Calculations on a (110)-cut slab of cadmium(II) selenide (slab thickness of about 9 Å) with LDA yield an EA of 4.8 eV.
With PBE+D3(BJ), we obtain for Mo2SSe3 in P21/m a calculated smallest direct gap of 1.103 eV.
Calculations on a (112̄0)-cut slab of elemental bismuth (~9 Å thick, outermost Bi replaced by As) with PBE yield an average distance from each atom to its closest neighbor of 2.611 Å, an out-of-plane distance between the outermost atoms of 5.767 Å and a separation between a replacement atom and the closest atom in the rest of the thin film of 2.852 Å.
Calculations on Al₂InSc₂N₅ in R3m, no. 160 with PBE yield a calculated largest eigenvalue gap in the neighborhood of the Fermi level of 0.861 eV and a calculated gap between the highest occupied and lowest unoccupied levels of 0.861 eV.
Calculations on a Hᵢ (q = 0) center in Al₂Ga₃BAsSb₅ in P1, no. 1 (24-atom supercell, referenced to the pure elements) with r2SCAN yield a formation enthalpy of 0.3 eV.
With MS2, we obtain for a C_N center in TiHfBN in R3m, no. 160 (with 25% carbon) a density of states within about 0.4 eV of the Fermi energy of 0.258 states/eV per atom.
With PBEsol0, we obtain for a Zn_Ga center in Ga₂S₂Te in I4₁md, no. 109 (with 6.25% zinc) a calculated largest eigenvalue gap in the neighborhood of the Fermi level of 2.490 eV, a calculated gap between the highest occupied and lowest unoccupied levels of 0.984 eV, a total magnetic moment per cell of 1 μ_B and a maximum local spin moment of 0.338 μ_B.
With PBEsol, we obtain for a (100)-oriented surface of tin antimonide in I4̄m2, no. 119 (d_slab = 11.9 Å) a density of states within about 0.2 eV of the Fermi energy of 0.452 states/eV per atom.
Calculations on a sheet of ZrPtSb2Br2 in Pm (1 layer) with PBE (remark: doubtful: it includes the strain energy of another functional's geometry) yield a ΔHf of -0.6 eV/atom.
With MACE-MPA-0 (machine-learned potential), we obtain for Bi substituting for Ir (site 2 of 2) in RuIr3O8 in Cmmm (1 in 6) a substitution energy of 0.0 eV.
Calculations on a V_Al (q = 0) center (site 1 of 3) in AlGaN₂ in P3m1, no. 156 (supercell size: 48 atoms) with PBE+D4 (remark: doubtful: the moment doesn't fit the electron count, so bands are partly filled on this k-mesh) yield a total magnetic moment per cell of 2.788 μ_B and a maximum local spin moment of 0.437 μ_B.
Calculations on a (112̄0)-oriented surface of PtCs₂C₂ in P3̄m1, no. 164 (d_slab = 11.5 Å) with MACE-MPA-0 (machine-learned potential) yield a surface formation energy of 0.3 J m-2.